Calculations on a pair made of an interstitial H atom and a Ga monovacancy in Ga1 Sb1 (charge state -2, C_3v symmetry) with PBEsol at r2SCAN's lattice yield a bond length H-Sb (at the defect, 64-site cell, one k-point) of 1.742 Å.